First-principles data

| Compound | Symmetry | Functional | Maximum atom-resolved spin moment [μB] |
|---|---|---|---|
| AuCrO2 | C2/m | AM05+U | 2.880 |